DFT results

Within DFT-r2SCAN, a neutral Si-on-Ge antisite defect (Si(Ge)) (site 2 of 4) in Ge4Si3Sn in Cm (32-atom supercell, elemental reference states) (remark: doubtful: it includes the strain energy of another functional's geometry) is found to have a formation energy E_f of 0.09 eV.
Within DFT-PBEsol, a neutral W-on-Ta antisite defect (W(Ta)) in N3TaTiW in P3 (36-atom supercell, elemental reference states) is found to have a formation energy E_f of 1.59 eV.
A neutral As-site vacancy (V(As)) (site 3 of 5) in As5Ga6P in P3m1 (36-atom supercell, elemental reference states) was studied in DFT-PBEsol, where its formation energy E_f equals 3.01 eV.
Within DFT-PBEsol, a neutral Mg-site vacancy (V(Mg)) (site 1 of 2) in GeMg2O6Si in R3 (40-atom supercell, elemental reference states) is found to have a formation energy E_f of 8.68 eV.
Within PET-OMat-S+D3(BJ) (machine-learned potential), a neutral Mo-site vacancy (V(Mo)) (site 2 of 2) in Mo3S8W in Imm2 (24-atom supercell, elemental reference states) is found to have a formation energy E_f of 6.58 eV.
Within DFT-PBEsol, a neutral Ag-site vacancy (V(Ag)) in AgPt3 in Cmmm (in-plane strain: +0.5% biaxial, plane: (110), cell size: 32 atoms, μ_Pt at the Pt-rich limit) is found to have a formation energy E_f of 1.22 eV.
Within PBE+D3(BJ), a neutral S-on-Se antisite (site 5 of 5) in WMo3S3Se5 in P3m1 (36-atom cell, from the pure elements) is found to have a formation energy E_f of -0.53 eV.
Within PBEsol+D3(BJ), a neutral Se-site vacancy (V(Se)) (site 4 of 7) in Ga7InSSe7 in P3m1 (48-atom supercell, elemental reference states) (remark: doubtful: it includes the strain energy of another functional's geometry) is found to have a formation energy E_f of 3.14 eV.
Neutral Li at an interstitial site (Li(i)) in PtSSe3Sn in P3m1 (24-atom supercell, elemental reference states) was studied in PET-OMAD-S (machine-learned potential) (remark: doubtful: it includes the strain energy of another functional's geometry), where its formation energy E_f equals -1.53 eV.
Within PET-MAD-S 1.6 (machine-learned potential), a neutral Sb-on-S antisite defect (Sb(S)) (site 1 of 4) in GeS4Sb2 in R3m (28-atom supercell, elemental reference states) (remark: doubtful: it includes the strain energy of another functional's geometry) is found to have a formation energy E_f of 1.22 eV.
Within SevenNet-0 (machine-learned potential), a neutral B self-interstitial (B(i)) in BW in C2/c (32-atom supercell, B-rich conditions) is found to have a formation energy E_f of 1.59 eV.
Within SevenNet-0+D3(BJ) (machine-learned potential), a neutral Si-on-Ge antisite defect (Si(Ge)) in GeO8Si3 in Cmmm (48-atom supercell, elemental reference states) is found to have a formation energy E_f of -3.08 eV.
A neutral Si-site vacancy (V(Si)) in beta-N4Si3 in P63/m (28-atom supercell, N-rich conditions) was studied in LAK (remark: doubtful: it includes the strain energy of another functional's geometry), where its formation energy E_f equals 8.86 eV.
A neutral Mo-site vacancy (V(Mo)) (site 2 of 2) in Mo3N4W in P-6m2 (32-atom supercell, elemental reference states) was studied in DFT (LDA), where its formation energy E_f equals 0.27 eV.
A neutral Sr-site vacancy (V(Sr)) (next to 1 Cd, 4 Ge and 3 Hg) in CdGe2HgSr4 in R-3m (32-atom supercell, elemental reference states) was studied in DFT-PBEsol, where its formation energy E_f equals 1.30 eV.
A neutral Al-on-Nb antisite defect (Al(Nb)) in AlNbO4 in I-4m2 (30-atom supercell, elemental reference states) was studied in MACE-MPA-0 (machine-learned potential), where its formation energy E_f equals 2.39 eV.